{"formula": "reconstruction of clean monoclinic HfO2(001) in which 2 F were then put in place of O at 8.5 per nm²", "case": "recoil ejection of HfF5 from the surface, kick along the outward surface normal applied to HfF5 as a unit, bridging ligands included, 1 Hf-O, 1 Hf-F and 5 F-Hf surface bonds, Hf 1.57 Å beneath the topmost atom, 1.06 nm² supercell, T = 0 K", "xc": "HSE06 on r2SCAN geometries", "remark": "not checked against measurements", "unrelaxed binding energy of HfF5 (cost of removal as a neutral unit, all atoms fixed) [eV]": 13.92}